Computed values

[r2SCAN] amorphous Ga-Zn oxide (Ga:Zn = 1:2), 48 Zn atoms, defect-free, quenched sample 4 (remark: not checked against measurements; a learned potential made the glass): standard deviation of the initial-state Zn 1s core-level shift across atoms = 0.35 eV, initial-state min(EB) − ⟨EB⟩ for Zn 1s = -0.70 eV, maximum ΔEB(Zn 1s) (initial-state, relative to the atoms' mean) = 1.08 eV